DFT results

BLYP gives cobalt aluminum germanide (Co₂AlGe) (Fm3̄m) a N(E) within ~0.4 eV of E_F of 0.488 states/eV per atom, a spin polarisation near the Fermi level of 16.36 % and a max. atomic spin moment m_s of 0.621 μB. r2SCAN predicts that a neutral zirconium-site vacancy (VZr) (14-fold site) in Zr-Pt-Cu compound Zr₄PtCu (P4/mmm) (24 atoms/cell) has a N(E) within ~0.4 eV of E_F of 0.824 states/eV per atom. GAM gives neutral antisite titanium on the palladium sublattice (TiPd) in Ti-Rh-Pd compound TiRh₂Pd (P4/mmm) (32 atoms/cell) a N(E) within ~0.4 eV of E_F of 0.895 states/eV per atom. LDA predicts that a neutral calcium-site vacancy (VCa) in CaFe₂SiP (I4mm) (25 atoms/cell) (remark: doubtful: the result may owe much to the strain of another method's geometry) has a N(E) within ~0.4 eV of E_F of 0.907 states/eV per atom, a spin polarisation near the Fermi level of -23.80 %, a total spin magnetic moment of the cell of 4.627 μB and a max. atomic spin moment m_s of 1.028 μB.